DFT results

DFT (r2SCAN) run on Au4FeSc (P4/mmm) finished: volume = 17.2 Å³ per atom
DFT (LDA) run on Ba2Cu (Amm2) (remark: doubtful: it relaxed to a cell whose proportions differ from the given one's by over 8%) finished: volume = 36.8 Å³ per atom
MS2 run on CuSb (P63/mmc) finished: volume = 18.7 Å³ per atom
WC run on AgH6K2Rh (P-3m1) finished: volume = 14.7 Å³ per atom